{"formula": "β-(AlxIn1−x)2O3 (x = 0.75)–β-Ga2O3 heterointerface (substrate: β-AlIn0.25Ga0.75O3(−201))", "xc": "a dielectric-dependent hybrid + SOC", "conduction band step from β-Al1.5In0.5O3 to β-Ga2O3 [eV]": -0.978, "calculated band gap Eg of β-Al1.5In0.5O3 [eV]": 6.12, "calculated band gap Eg of β-Ga2O3 [eV]": 5.10}
{"formula": "Y/Ge (111) contact", "xc": "r2SCAN", "interface energy E_int [J m⁻²]": -3.67}
{"formula": "Fm-3m Au(111) on R-3 ZnPdF6(0001)", "xc": "r2SCAN+rVV10", "remark": "this method failed a lab check: work of separation", "ideal work of separation (W_sep) [J m⁻²]": 0.771}
{"formula": "C2/c YNbO4 (010)/R-3m Sb2Te3 (0001) heterojunction", "xc": "r2SCAN+rVV10 with HSE06 band edges", "valence band step from Sb2Te3 to YNbO4 [eV]": -3.42, "conduction band step from Sb2Te3 to YNbO4 [eV]": 1.56}
{"formula": "rock salt-type LiF (001)–Ru (0001) interface", "xc": "r2SCAN+rVV10", "equilibrium interface separation deq [Å]": 2.94}
{"formula": "Fm-3m Pt(111) on Pm-3m TmAu(110), fit 3", "xc": "r2SCAN+rVV10", "ideal work of separation (W_sep) [J m⁻²]": 4.45, "shortest interfacial contact distance [Å]": 2.67, "ΔΦ (Pt relative to TmAu) [eV]": 2.17}
{"formula": "Pm-3m Ca3SnO(110) on Fm-3m CaS(100)", "xc": "r2SCAN+rVV10", "ideal work of separation (W_sep) [J m⁻²]": 0.597, "shortest interfacial contact distance [Å]": 2.71, "interface dipole Δ [eV]": 0.156}
{"formula": "P4/nmm LaOF (001) covered by P63/mmc Ti3Al (0001)", "xc": "r2SCAN+rVV10", "remark": "this method failed a lab check: work of separation", "ideal work of separation (W_sep) [J m⁻²]": 1.67}
{"formula": "LaIn0.75Lu0.25O3/KTa0.75Nb0.25O3 on PrScO3(001)", "xc": "a dielectric-dependent hybrid + SOC", "remark": "this method failed a lab check: barrier for electrons", "conduction band step from LaIn0.75Lu0.25O3 to KTa0.75Nb0.25O3 [eV]": -2.08}
{"formula": "F-43m GaP (110)/Pnnm RuSb2 (110) heterojunction, lattice match 2", "xc": "r2SCAN+rVV10 with HSE06 band edges", "valence band step from RuSb2 to GaP [eV]": -0.296, "conduction band step from RuSb2 to GaP [eV]": 1.40}
{"formula": "Cmc21 Bi2GeO5 (100) covered by Fm-3m Pt (100), lattice match 2", "xc": "r2SCAN+rVV10", "shortest interfacial contact distance [Å]": 2.06, "interface dipole Δ [eV]": 0.556}
{"formula": "Fd-3m ZnRh2O4 (100)/Fd-3m Si (100) heterojunction", "xc": "r2SCAN+rVV10 with HSE06 band edges", "valence band step from Si to ZnRh2O4 [eV]": -1.47, "conduction band step from Si to ZnRh2O4 [eV]": 0.347}